Relaxed structures from a DFT study of interstitial Co in HfZrO4 (P-1)

They can include metastable forms and reference structures, such as a clean host or a free molecule. Learned potentials proposed many of the starting structures, and made any amorphous part.

A periodic cell (CoHf12O48Zr12, charge +1, net moment 2 μB), relaxed in DD-RSH-CAM:
73
Lattice="-6.0065 5.1987 -5.2178 -6.0416 -5.2094 -5.2139 -3.3502 0.0228 10.493" pbc="T T T"
O -8.577 -0.898 -7.06
Zr -10.286 0.173 -6.723
Hf -7.406 -2.393 -6.337
Hf -7.187 2.803 -6.164
O -9.012 1.687 -5.985
O -10.938 -1.276 -5.31
O -6.329 -3.964 -5.146
O -11.354 1.268 -5.091
O -6.201 1.268 -5.059
O -8.112 -1.72 -4.429
O -8.067 3.472 -4.388
Hf -9.824 -2.817 -4.095
Hf -9.808 2.388 -4.106
Zr -12.05 -0.22 -3.668
Zr -6.938 -0.223 -3.672
O -8.614 0.898 -3.369
O -5.342 -1.36 -2.735
O -10.481 -1.341 -2.704
O -5.327 3.849 -2.688
O -5.838 -3.875 -2.501
O -10.922 1.35 -2.456
O -5.779 1.336 -2.456
O -12.783 -0.883 -1.782
O -7.656 -0.892 -1.807
O -2.481 -0.878 -1.772
O -7.644 4.309 -1.787
Zr -14.486 0.223 -1.497
Zr -9.359 0.226 -1.485
Zr -4.238 0.237 -1.484
Hf -6.473 -2.393 -1.071
Hf -6.464 2.808 -1.051
O -8.179 -3.483 -0.759
O -3.058 1.728 -0.778
O -8.174 1.712 -0.74
O -10.034 -1.26 -0.092
O -4.888 -1.277 -0.113
O -10.495 1.286 0.176
O -5.349 1.269 0.156
O -12.325 -1.72 0.843
O -7.21 -1.703 0.804
O -7.204 3.492 0.823
Hf -8.919 -2.799 1.115
Hf -8.911 2.402 1.135
Zr -11.145 -0.229 1.547
Zr -6.025 -0.217 1.549
Zr -0.896 -0.213 1.562
O -12.903 0.884 1.835
O -2.6 0.892 1.847
O -7.74 -4.3 1.851
O -7.728 0.901 1.871
O -9.603 -1.327 2.52
O -4.461 -1.341 2.52
O -9.544 3.884 2.565
Co -12.365 2.613 2.668
O -10.056 -3.841 2.752
O -4.902 1.35 2.768
O -10.043 1.369 2.798
O -6.769 -0.888 3.434
Zr -8.445 0.232 3.736
Zr -3.333 0.229 3.733
Hf -5.576 -2.38 4.17
Hf -5.56 2.826 4.159
O -7.317 -3.461 4.452
O -7.272 1.729 4.492
O -9.182 -1.259 5.123
O -4.029 -1.259 5.155
O -9.054 3.973 5.211
O -4.446 1.285 5.374
O -6.37 -1.679 6.048
Hf -8.196 -2.794 6.23
Hf -7.976 2.402 6.402
Zr -5.096 -0.164 6.787
O -6.806 0.907 7.124

A periodic cell (CoHf12O48Zr12, net moment 1 μB), relaxed in DD-RSH-CAM with forces of up to 0.15 eV/Å left:
73
Lattice="-6.0065 5.1987 -5.2178 -6.0416 -5.2094 -5.2139 -3.3502 0.0228 10.493" pbc="T T T"
O -8.556 -0.837 -7.049
Zr -10.246 0.259 -6.679
Hf -7.404 -2.374 -6.332
Hf -7.359 2.827 -6.298
O -9.049 1.722 -5.961
O -10.955 -1.234 -5.327
O -6.448 -3.829 -5.186
O -6.254 1.257 -5.087
O -11.362 1.298 -5.049
O -8.17 -1.664 -4.455
O -8.091 3.515 -4.443
Hf -9.85 -2.795 -4.122
Hf -9.795 2.419 -4.096
Zr -12.064 -0.187 -3.651
Zr -6.955 -0.233 -3.694
O -8.623 0.927 -3.352
O -5.282 3.862 -2.761
O -10.511 -1.323 -2.704
O -5.394 -1.344 -2.728
O -5.805 1.346 -2.472
O -5.804 -3.844 -2.442
O -10.931 1.366 -2.44
O -7.694 -0.898 -1.816
O -2.538 -0.893 -1.837
O -7.632 4.329 -1.82
O -12.813 -0.854 -1.744
Zr -9.365 0.248 -1.481
Zr -4.239 0.214 -1.503
Hf -6.481 -2.362 -1.063
Hf -6.462 2.842 -1.072
O -8.178 -3.484 -0.752
O -8.158 1.734 -0.751
O -3.097 1.756 -0.815
O -4.913 -1.252 -0.107
O -10.041 -1.247 -0.09
O -5.37 1.292 0.146
O -10.468 1.296 0.173
O -7.238 -1.68 0.805
O -7.205 3.523 0.815
O -12.296 -1.763 0.902
Co -13.683 -0.32 0.897
Hf -8.95 -2.796 1.097
Hf -8.904 2.42 1.119
Zr -6.044 -0.193 1.538
Zr -0.882 -0.154 1.509
Zr -11.063 -0.175 1.614
O -2.606 0.963 1.847
O -7.758 -4.275 1.851
O -7.73 0.924 1.865
O -12.733 1.034 1.938
O -9.565 -1.315 2.54
O -4.464 -1.309 2.507
O -9.602 3.888 2.51
O -10.103 -3.812 2.713
O -10.007 1.368 2.795
O -4.92 1.376 2.756
O -6.762 -0.858 3.422
Zr -8.561 -4.92 3.701
Zr -3.334 0.248 3.707
Zr -8.457 0.235 3.758
Hf -5.595 -2.357 4.171
Hf -5.565 2.84 4.162
O -7.334 -3.421 4.431
O -7.272 1.726 4.498
O -4.016 -1.25 5.119
O -9.179 -1.232 5.147
O -9.118 3.924 5.109
O -4.464 1.289 5.343
O -6.354 -1.683 6.02
Hf -8.105 -2.813 6.308
Hf -8.047 2.297 6.379
Zr -5.154 -0.215 6.748
O -6.864 0.86 7.089

A periodic cell (CoHf12O48Zr12, charge +5, net moment 4 μB), relaxed in DD-RSH-CAM with forces of up to 0.15 eV/Å left:
73
Lattice="-6.0065 5.1987 -5.2178 -6.0416 -5.2094 -5.2139 -3.3502 0.0228 10.493" pbc="T T T"
O -8.59 -0.805 -7.042
Zr -10.397 0.026 -6.753
Hf -7.445 -2.372 -6.329
O -8.927 1.703 -6.263
O -10.962 -1.314 -5.306
O -6.381 -3.962 -5.172
O -11.202 1.28 -5.139
O -6.186 1.291 -5.064
O -8.064 3.462 -4.462
O -8.122 -1.729 -4.442
Hf -4.967 -2.825 -4.293
Hf -9.832 -2.827 -4.095
Hf -9.819 2.434 -4
Zr -12.033 -0.238 -3.679
Zr -6.951 -0.224 -3.679
O -8.607 0.905 -3.415
O -5.286 -1.395 -2.726
O -10.467 -1.35 -2.706
O -5.352 3.83 -2.68
O -5.832 -3.89 -2.529
O -5.746 1.294 -2.462
O -10.912 1.361 -2.458
O -2.489 -1.122 -1.877
O -7.639 -0.956 -1.82
O -12.742 -0.838 -1.791
O -7.68 4.297 -1.783
Zr -9.351 0.185 -1.499
Zr -4.228 0.228 -1.496
Zr -14.434 0.252 -1.533
Hf -6.314 -2.33 -1.089
Hf -6.494 2.752 -1.042
O -8.068 -3.537 -0.759
O -3.051 1.691 -0.795
O -8.19 1.687 -0.746
O -9.981 -1.287 -0.088
O -4.789 -1.3 -0.112
O -5.362 1.237 0.143
O -10.504 1.257 0.148
O -7.16 -1.701 0.787
O -7.202 3.473 0.824
O -12.287 -1.711 0.872
Hf -8.909 2.415 1.117
Hf -8.909 -2.72 1.175
Zr -11.105 -0.23 1.52
Zr -6.071 -0.173 1.566
Zr -0.944 -0.198 1.583
O -7.708 -4.273 1.772
O -12.866 1.017 1.833
O -7.801 0.877 1.897
O -2.619 0.896 1.894
O -9.608 -1.282 2.547
O -4.481 -1.342 2.547
Co -12.175 2.521 2.552
O -9.487 3.942 2.582
O -10.04 -3.815 2.731
O -4.935 1.341 2.762
O -10.18 1.491 2.771
O -6.754 -0.859 3.522
Zr -3.429 0.129 3.69
Zr -8.423 0.228 3.771
Hf -5.551 2.833 4.149
Hf -5.59 -2.445 4.182
Hf -10.324 2.92 4.372
O -7.355 -3.415 4.461
O -7.275 1.767 4.502
O -9.198 -1.244 5.143
O -4.081 -1.276 5.17
O -4.35 1.301 5.334
O -8.958 4.04 5.253
O -6.329 -1.804 6.211
Hf -7.915 2.374 6.426
Zr -5.002 -0.086 6.763
O -6.744 0.866 7.127

A periodic cell (CoHf12O48Zr12, charge +1), relaxed in DD-RSH-CAM with forces of up to 0.17 eV/Å left:
73
Lattice="-6.0065 5.1987 -5.2178 -6.0416 -5.2094 -5.2139 -3.3502 0.0228 10.493" pbc="T T T"
O -8.568 -0.898 -7.053
Zr -10.266 0.213 -6.719
Hf -7.415 -2.409 -6.3
Hf -7.371 2.807 -6.289
O -9.084 1.715 -5.995
O -10.945 -1.28 -5.327
O -6.264 -3.957 -5.084
O -11.381 1.266 -5.067
O -6.285 1.267 -5.127
O -8.157 -1.731 -4.428
O -8.114 3.49 -4.42
Hf -9.852 -2.825 -4.11
Hf -9.822 2.385 -4.109
Zr -12.059 -0.227 -3.674
Zr -6.949 -0.237 -3.705
O -8.625 0.889 -3.384
O -10.497 -1.353 -2.709
O -5.359 -1.346 -2.738
O -5.357 3.858 -2.724
O -5.823 -3.858 -2.468
O -10.928 1.34 -2.455
O -5.775 1.341 -2.496
O -12.784 -0.896 -1.769
O -7.663 -0.9 -1.815
O -2.504 -0.874 -1.82
O -7.661 4.308 -1.799
Zr -9.356 0.216 -1.5
Zr -4.243 0.185 -1.523
Zr -14.459 0.222 -1.436
Hf -6.468 -2.385 -1.067
Hf -6.462 2.813 -1.072
O -8.17 1.705 -0.759
O -3.075 1.699 -0.805
O -8.161 -3.483 -0.747
O -10.058 -1.253 -0.094
O -4.902 -1.265 -0.111
O -10.5 1.286 0.141
O -5.375 1.262 0.149
O -12.387 -1.719 0.826
O -7.205 -1.694 0.841
O -7.204 3.487 0.811
Hf -8.903 -2.8 1.124
Hf -8.914 2.391 1.109
Zr -11.217 -0.212 1.536
Zr -0.923 -0.218 1.536
Zr -6.032 -0.185 1.561
O -7.748 -4.309 1.88
O -12.896 0.902 1.867
O -7.77 0.878 1.863
O -2.616 0.897 1.85
O -9.629 -1.33 2.509
O -4.505 -1.342 2.532
O -9.514 3.844 2.573
O -10.122 1.379 2.737
O -10.04 -3.855 2.807
O -4.919 1.344 2.777
O -6.795 -0.833 3.536
Zr -8.66 0.209 3.661
Zr -3.329 0.236 3.742
Hf -5.549 -2.406 4.175
Hf -5.549 2.829 4.165
O -7.283 -3.471 4.492
O -7.277 1.69 4.475
O -9.231 -1.284 5.13
O -3.994 -1.267 5.164
O -9.134 3.934 5.171
Co -6.816 0.008 5.269
O -4.395 1.307 5.402
O -6.35 -1.674 6.062
Hf -8.08 -2.809 6.366
Hf -8.082 2.428 6.355
Zr -4.97 -0.181 6.868
O -6.837 0.852 6.998

A periodic cell (CoHf12O48Zr12, charge +1, net moment 2 μB), relaxed in DD-RSH-CAM:
73
Lattice="-6.0065 5.1987 -5.2178 -6.0416 -5.2094 -5.2139 -3.3502 0.0228 10.493" pbc="T T T"
O -8.556 -0.897 -7.045
Zr -10.262 0.208 -6.715
Hf -7.396 -2.404 -6.288
Hf -7.363 2.802 -6.274
O -9.078 1.713 -5.993
O -10.942 -1.279 -5.325
O -6.262 -3.943 -5.077
O -11.384 1.266 -5.068
O -6.273 1.265 -5.126
O -8.13 -1.725 -4.426
O -8.108 3.482 -4.407
Hf -9.845 -2.823 -4.111
Hf -9.821 2.384 -4.107
Zr -12.065 -0.22 -3.679
Zr -6.938 -0.228 -3.699
O -8.627 0.883 -3.385
O -10.497 -1.354 -2.714
O -5.347 -1.339 -2.735
O -5.355 3.86 -2.718
O -5.823 -3.857 -2.462
O -10.93 1.338 -2.462
O -5.787 1.343 -2.493
O -12.776 -0.87 -1.772
O -7.661 -0.9 -1.816
O -2.505 -0.876 -1.792
O -7.658 4.314 -1.796
Zr -9.358 0.212 -1.501
Zr -4.243 0.21 -1.506
Zr -14.457 0.228 -1.428
Hf -6.475 -2.387 -1.066
Hf -6.464 2.814 -1.073
O -8.177 1.715 -0.773
O -3.054 1.706 -0.78
O -8.19 -3.486 -0.75
O -10.058 -1.268 -0.099
O -4.911 -1.268 -0.106
O -10.496 1.272 0.132
O -5.367 1.266 0.144
O -12.386 -1.717 0.817
O -7.225 -1.706 0.818
O -7.207 3.486 0.812
Hf -8.923 -2.807 1.112
Hf -8.922 2.396 1.094
Zr -11.219 -0.217 1.527
Zr -6.035 -0.211 1.544
Zr -0.92 -0.213 1.539
O -7.773 0.876 1.831
O -7.763 -4.312 1.87
O -12.901 0.879 1.871
O -2.618 0.898 1.853
O -9.634 -1.332 2.504
O -4.491 -1.344 2.53
O -9.512 3.842 2.585
O -10.124 1.379 2.728
O -10.036 -3.856 2.812
O -4.931 1.338 2.773
O -6.82 -0.897 3.441
Zr -8.646 0.217 3.612
Zr -3.34 0.227 3.737
Hf -5.562 2.842 4.148
Hf -5.556 -2.418 4.171
O -7.322 1.749 4.434
O -7.285 -3.471 4.5
O -9.166 -1.255 5.138
O -4.006 -1.266 5.163
O -9.139 3.948 5.181
Co -6.816 0.009 5.266
O -4.462 1.277 5.393
O -6.306 -1.729 6.098
Hf -8.066 -2.82 6.383
Hf -8.073 2.44 6.36
Zr -4.983 -0.195 6.918
O -6.809 0.918 7.09

A periodic cell (CoHf12O48Zr12, charge +5, net moment 4 μB), relaxed in HSE06 with forces of up to 0.24 eV/Å left:
73
Lattice="-6.0065 5.1987 -5.2178 -6.0416 -5.2094 -5.2139 -3.3502 0.0228 10.493" pbc="T T T"
O -8.572 -0.84 -7.049
Zr -10.344 0.062 -6.725
Hf -7.438 -2.376 -6.338
O -9.076 1.838 -6.262
O -10.931 -1.307 -5.299
O -6.379 -3.981 -5.167
O -11.279 1.265 -5.13
O -6.193 1.269 -5.084
O -8.101 -1.755 -4.428
O -8.041 3.455 -4.435
Hf -4.984 -2.841 -4.273
Hf -9.835 -2.829 -4.096
Hf -9.813 2.428 -4.084
Zr -12.029 -0.236 -3.688
Zr -6.942 -0.228 -3.686
O -8.623 0.877 -3.466
O -10.454 -1.354 -2.702
O -5.275 -1.399 -2.721
O -5.325 3.837 -2.675
O -5.83 -3.884 -2.53
O -5.762 1.306 -2.477
O -10.92 1.358 -2.497
O -2.474 -1.078 -1.853
O -7.638 -0.945 -1.805
O -12.722 -0.811 -1.763
O -7.659 4.335 -1.742
Zr -14.432 0.24 -1.519
Zr -9.358 0.195 -1.512
Zr -4.25 0.235 -1.499
Hf -6.335 -2.345 -1.082
Hf -6.475 2.771 -1.047
O -8.094 -3.517 -0.778
O -8.193 1.714 -0.78
O -3.052 1.689 -0.81
O -9.971 -1.286 -0.088
O -4.826 -1.264 -0.099
O -10.51 1.249 0.115
O -5.377 1.252 0.137
O -7.156 -1.719 0.814
O -7.19 3.453 0.843
O -12.279 -1.721 0.881
Hf -8.914 2.416 1.102
Hf -8.904 -2.727 1.159
Zr -11.085 -0.236 1.517
Zr -6.057 -0.176 1.559
Zr -0.923 -0.208 1.592
O -7.728 -4.291 1.765
O -7.826 0.854 1.878
O -2.622 0.884 1.879
O -12.848 1.008 1.851
O -4.461 -1.351 2.524
O -9.581 -1.282 2.551
Co -12.217 2.519 2.643
O -9.468 3.934 2.589
O -10.046 -3.812 2.734
O -10.234 1.515 2.724
O -4.944 1.344 2.752
O -6.719 -0.85 3.56
Zr -3.426 0.139 3.69
Zr -8.398 0.213 3.771
Hf -5.557 -2.473 4.138
Hf -5.55 2.836 4.146
Hf -10.336 2.9 4.382
O -7.34 -3.401 4.48
O -7.293 1.793 4.471
O -9.176 -1.256 5.148
O -4.099 -1.283 5.176
O -4.372 1.3 5.328
O -8.953 4.029 5.259
O -6.282 -1.861 6.315
Hf -7.917 2.383 6.42
Zr -4.985 -0.077 6.78
O -6.765 0.835 7.09

A periodic cell (CoHf12O48Zr12, charge +2, net moment 1 μB), relaxed in HSE06:
73
Lattice="-6.0065 5.1987 -5.2178 -6.0416 -5.2094 -5.2139 -3.3502 0.0228 10.493" pbc="T T T"
O -8.572 -0.857 -7.036
Zr -10.318 0.138 -6.706
Hf -7.424 -2.383 -6.348
O -9.032 1.751 -6.059
Hf -7.12 2.82 -6.133
O -10.928 -1.29 -5.291
O -6.361 -3.98 -5.172
O -11.35 1.258 -5.101
O -6.2 1.262 -5.064
O -8.089 -1.761 -4.405
O -8.047 3.439 -4.372
Hf -9.83 -2.823 -4.093
Hf -9.815 2.4 -4.104
Zr -12.043 -0.221 -3.666
Zr -6.938 -0.224 -3.674
O -8.634 0.863 -3.424
O -5.276 -1.406 -2.723
O -10.463 -1.345 -2.695
O -5.308 3.842 -2.673
O -5.858 -3.885 -2.515
O -5.786 1.321 -2.465
O -10.932 1.355 -2.465
O -7.614 -0.865 -1.792
O -2.481 -0.932 -1.777
O -12.759 -0.847 -1.755
O -7.629 4.328 -1.761
Zr -14.476 0.229 -1.511
Zr -9.361 0.218 -1.495
Zr -4.252 0.228 -1.481
Hf -6.466 -2.398 -1.064
Hf -6.466 2.793 -1.045
O -8.192 -3.458 -0.784
O -8.194 1.734 -0.769
O -3.077 1.735 -0.812
O -10.016 -1.251 -0.085
O -4.874 -1.276 -0.095
O -5.367 1.26 0.149
O -10.509 1.284 0.158
O -7.189 -1.725 0.833
O -7.191 3.467 0.848
O -12.305 -1.728 0.876
Hf -8.917 -2.785 1.109
Hf -8.917 2.407 1.127
Zr -11.131 -0.22 1.545
Zr -6.022 -0.209 1.559
Zr -0.907 -0.22 1.575
O -7.754 -4.319 1.825
O -12.902 0.939 1.84
O -2.624 0.856 1.82
O -7.77 0.873 1.856
O -9.597 -1.312 2.529
O -4.451 -1.346 2.528
O -9.525 3.894 2.579
O -10.075 -3.834 2.738
Co -12.366 2.613 2.668
O -10.109 1.415 2.787
O -4.921 1.354 2.759
O -6.749 -0.853 3.488
Zr -8.446 0.233 3.739
Zr -3.34 0.23 3.73
Hf -5.568 -2.391 4.168
Hf -5.553 2.832 4.157
O -7.336 -3.429 4.436
O -7.295 1.77 4.469
O -9.183 -1.253 5.128
O -4.033 -1.249 5.165
O -9.022 3.989 5.237
O -4.455 1.298 5.355
O -6.351 -1.743 6.123
Hf -8.262 -2.811 6.198
Hf -7.959 2.392 6.412
Zr -5.064 -0.13 6.77
O -6.811 0.865 7.1

A periodic cell (CoHf12O48Zr12, charge +1, net moment 2 μB), relaxed in HSE06:
73
Lattice="-6.0065 5.1987 -5.2178 -6.0416 -5.2094 -5.2139 -3.3502 0.0228 10.493" pbc="T T T"
O -8.54 -0.871 -7.022
Zr -10.266 0.208 -6.717
Hf -7.391 -2.402 -6.286
Hf -7.362 2.803 -6.271
O -9.097 1.738 -6.016
O -10.927 -1.276 -5.315
O -6.273 -3.939 -5.086
O -11.399 1.264 -5.079
O -6.292 1.267 -5.133
O -8.108 -1.746 -4.403
O -8.095 3.46 -4.382
Hf -9.844 -2.823 -4.11
Hf -9.828 2.384 -4.108
Zr -12.06 -0.22 -3.677
Zr -6.933 -0.222 -3.693
O -8.649 0.86 -3.408
O -10.482 -1.355 -2.705
O -5.332 -1.341 -2.723
O -5.338 3.854 -2.71
O -5.838 -3.855 -2.472
O -10.946 1.344 -2.47
O -5.802 1.338 -2.501
O -7.647 -0.875 -1.79
O -2.493 -0.856 -1.764
O -7.636 4.338 -1.772
O -12.762 -0.852 -1.747
Zr -9.367 0.212 -1.502
Zr -4.245 0.211 -1.502
Zr -14.459 0.231 -1.427
Hf -6.476 -2.388 -1.066
Hf -6.457 2.814 -1.072
O -8.211 -3.465 -0.773
O -8.189 1.738 -0.798
O -3.062 1.73 -0.799
O -10.047 -1.272 -0.09
O -4.906 -1.266 -0.093
O -10.508 1.266 0.126
O -5.372 1.265 0.131
O -12.373 -1.744 0.837
O -7.217 -1.731 0.837
O -7.188 3.46 0.836
Hf -8.929 -2.808 1.11
Hf -8.922 2.395 1.09
Zr -11.217 -0.22 1.525
Zr -6.033 -0.212 1.54
Zr -0.912 -0.213 1.54
O -7.78 -4.339 1.846
O -12.915 0.862 1.846
O -7.785 0.856 1.803
O -2.631 0.874 1.827
O -9.63 -1.34 2.509
O -4.476 -1.339 2.538
O -9.499 3.835 2.594
O -10.136 1.386 2.719
O -10.04 -3.847 2.808
O -4.946 1.34 2.761
O -6.817 -0.886 3.442
Zr -8.65 0.218 3.608
Zr -3.345 0.221 3.731
Hf -5.556 -2.408 4.171
Hf -5.556 2.837 4.15
O -7.33 1.745 4.419
O -7.297 -3.444 4.48
O -3.987 -1.268 5.17
O -9.143 -1.246 5.153
O -9.127 3.954 5.187
Co -6.816 0.01 5.266
O -4.486 1.268 5.379
O -6.297 -1.725 6.113
Hf -8.072 -2.816 6.381
Hf -8.073 2.43 6.359
Zr -4.979 -0.197 6.923
O -6.811 0.907 7.088

A periodic cell (CoHf12O48Zr12, charge -1, net moment 2 μB), relaxed in HSE06 with forces of up to 0.11 eV/Å left:
73
Lattice="-6.0065 5.1987 -5.2178 -6.0416 -5.2094 -5.2139 -3.3502 0.0228 10.493" pbc="T T T"
O -8.542 -0.812 -7.016
Zr -10.252 0.269 -6.687
Hf -7.404 -2.378 -6.351
Hf -7.375 2.824 -6.31
O -9.066 1.729 -5.943
O -10.952 -1.231 -5.315
O -6.538 -3.836 -5.195
O -6.269 1.225 -5.097
O -11.384 1.303 -5.052
O -8.172 -1.676 -4.438
O -8.092 3.506 -4.416
Hf -9.851 -2.798 -4.129
Hf -9.791 2.416 -4.086
Zr -6.939 -0.255 -3.696
Zr -12.07 -0.182 -3.643
O -8.631 0.904 -3.363
O -5.246 3.861 -2.751
O -5.387 -1.36 -2.721
O -10.49 -1.323 -2.698
O -5.828 1.356 -2.482
O -5.828 -3.853 -2.446
O -10.945 1.37 -2.443
O -7.679 -0.878 -1.781
O -2.533 -0.866 -1.814
O -7.603 4.351 -1.809
O -12.783 -0.839 -1.719
Zr -9.37 0.246 -1.483
Zr -4.252 0.21 -1.52
Hf -6.469 -2.366 -1.066
Hf -6.457 2.846 -1.073
O -3.141 1.792 -0.86
O -8.189 -3.464 -0.769
O -8.173 1.758 -0.774
O -10.03 -1.248 -0.083
O -4.902 -1.249 -0.101
O -5.39 1.288 0.133
O -10.482 1.302 0.158
O -7.221 -1.704 0.836
O -7.193 3.498 0.838
O -12.278 -1.803 0.929
Co -13.6 -0.319 0.928
Hf -8.948 -2.813 1.114
Hf -8.915 2.423 1.123
Zr -6.039 -0.189 1.538
Zr -0.833 -0.149 1.482
Zr -11.078 -0.162 1.621
O -7.767 -4.301 1.838
O -7.75 0.899 1.831
O -2.614 0.942 1.817
O -12.688 1.097 2
O -9.546 -1.321 2.545
O -4.45 -1.31 2.514
O -9.597 3.877 2.52
O -10.131 -3.808 2.702
O -4.928 1.383 2.739
O -10.006 1.37 2.797
O -6.724 -0.791 3.452
Zr -3.325 0.249 3.691
Zr -8.558 -4.935 3.775
Zr -8.467 0.229 3.762
Hf -5.594 -2.341 4.169
Hf -5.555 2.836 4.159
O -7.371 -3.307 4.342
O -7.288 1.756 4.466
O -9.175 -1.245 5.146
O -3.986 -1.236 5.123
O -9.162 3.848 5.126
O -4.474 1.285 5.33
O -6.33 -1.705 6.035
Hf -8.101 -2.878 6.261
Hf -8.062 2.307 6.363
Zr -5.144 -0.216 6.752
O -6.893 0.824 7.049

A periodic cell (CoHf12O48Zr12, charge +5, net moment 2 μB), relaxed in DD-RSH-CAM with forces of up to 0.13 eV/Å left:
73
Lattice="-6.0065 5.1987 -5.2178 -6.0416 -5.2094 -5.2139 -3.3502 0.0228 10.493" pbc="T T T"
O -8.594 -0.865 -7.08
Zr -10.346 0.069 -6.72
Hf -7.454 -2.375 -6.342
O -9.07 1.822 -6.245
O -10.944 -1.304 -5.3
O -6.377 -3.977 -5.169
O -11.287 1.266 -5.122
O -6.171 1.275 -5.076
O -8.116 -1.729 -4.45
O -8.045 3.474 -4.441
Hf -4.987 -2.838 -4.288
Hf -9.831 -2.826 -4.093
Hf -9.81 2.422 -4.1
Zr -12.035 -0.233 -3.681
Zr -6.946 -0.225 -3.685
O -8.605 0.899 -3.448
O -10.465 -1.352 -2.704
O -5.278 -1.393 -2.727
O -5.337 3.847 -2.669
O -5.819 -3.879 -2.531
O -5.744 1.311 -2.468
O -10.898 1.355 -2.487
O -2.465 -1.082 -1.854
O -7.635 -0.953 -1.829
O -12.738 -0.838 -1.78
O -7.68 4.307 -1.772
Zr -14.434 0.237 -1.525
Zr -9.341 0.19 -1.514
Zr -4.246 0.246 -1.494
Hf -6.323 -2.333 -1.092
Hf -6.483 2.777 -1.045
O -8.076 -3.536 -0.768
O -8.179 1.692 -0.752
O -3.047 1.677 -0.786
O -9.973 -1.292 -0.091
O -4.838 -1.255 -0.108
O -10.497 1.242 0.119
O -5.37 1.258 0.146
O -7.172 -1.695 0.788
O -7.208 3.477 0.824
O -12.28 -1.709 0.858
Hf -8.913 2.419 1.104
Hf -8.901 -2.728 1.168
Zr -11.088 -0.244 1.514
Zr -6.063 -0.176 1.551
Zr -0.924 -0.199 1.6
O -7.713 -4.269 1.795
O -12.859 0.998 1.843
O -7.823 0.873 1.908
O -2.613 0.902 1.899
O -4.478 -1.353 2.512
O -9.59 -1.276 2.545
Co -12.19 2.504 2.632
O -9.482 3.944 2.589
O -10.039 -3.808 2.731
O -10.273 1.545 2.716
O -4.939 1.334 2.755
O -6.734 -0.873 3.543
Zr -3.435 0.118 3.675
Zr -8.383 0.207 3.778
Hf -5.562 -2.486 4.145
Hf -5.543 2.833 4.145
Hf -10.34 2.889 4.406
O -7.338 -3.421 4.49
O -7.266 1.761 4.504
O -9.189 -1.263 5.141
O -4.109 -1.289 5.165
O -4.345 1.291 5.331
O -8.956 4.018 5.259
O -6.301 -1.851 6.306
Hf -7.903 2.391 6.433
Zr -4.983 -0.073 6.775
O -6.742 0.857 7.121

A periodic cell (CoHf12O48Zr12, charge +2, net moment 1 μB), relaxed in DD-RSH-CAM:
73
Lattice="-6.0065 5.1987 -5.2178 -6.0416 -5.2094 -5.2139 -3.3502 0.0228 10.493" pbc="T T T"
O -8.591 -0.889 -7.063
Zr -10.311 0.151 -6.716
Hf -7.427 -2.391 -6.35
O -9.031 1.773 -6.104
Hf -7.122 2.812 -6.148
O -10.94 -1.288 -5.306
O -6.348 -3.972 -5.159
O -11.328 1.261 -5.098
O -6.197 1.272 -5.056
O -8.111 -1.73 -4.438
O -8.058 3.469 -4.408
Hf -9.827 -2.824 -4.092
Hf -9.812 2.413 -4.116
Zr -12.046 -0.222 -3.667
Zr -6.947 -0.225 -3.678
O -8.626 0.895 -3.414
O -5.333 -1.38 -2.739
O -10.479 -1.342 -2.703
O -5.32 3.856 -2.683
O -5.839 -3.877 -2.515
O -5.774 1.331 -2.455
O -10.925 1.356 -2.451
O -2.512 -0.977 -1.818
O -12.78 -0.879 -1.786
O -7.653 -0.886 -1.816
O -7.652 4.299 -1.791
Zr -14.473 0.227 -1.509
Zr -9.361 0.222 -1.495
Zr -4.254 0.233 -1.486
Hf -6.477 -2.39 -1.072
Hf -6.47 2.801 -1.048
O -8.173 -3.486 -0.756
O -3.056 1.701 -0.782
O -8.178 1.71 -0.742
O -10.029 -1.255 -0.093
O -4.89 -1.275 -0.113
O -10.494 1.283 0.176
O -5.354 1.264 0.158
O -12.327 -1.694 0.847
O -7.205 -1.702 0.806
O -7.21 3.494 0.821
Hf -8.913 -2.793 1.112
Hf -8.907 2.399 1.136
Zr -11.129 -0.225 1.549
Zr -6.022 -0.213 1.559
Zr -0.91 -0.218 1.573
O -7.732 -4.291 1.855
O -7.732 0.894 1.88
O -2.602 0.89 1.851
O -12.872 0.983 1.88
O -9.609 -1.322 2.519
O -4.459 -1.347 2.515
O -9.543 3.887 2.58
O -10.063 -3.847 2.747
Co -12.367 2.613 2.669
O -10.053 1.39 2.802
O -4.905 1.35 2.767
O -6.757 -0.885 3.48
Zr -8.436 0.233 3.742
Zr -3.338 0.231 3.731
Hf -5.571 -2.404 4.18
Hf -5.556 2.832 4.156
O -7.326 -3.458 4.471
O -7.273 1.741 4.501
O -9.186 -1.263 5.12
O -4.054 -1.253 5.163
O -9.035 3.981 5.224
O -4.443 1.297 5.369
Hf -8.261 -2.802 6.213
O -6.351 -1.766 6.168
Hf -7.955 2.4 6.414
Zr -5.071 -0.142 6.781
O -6.792 0.897 7.126
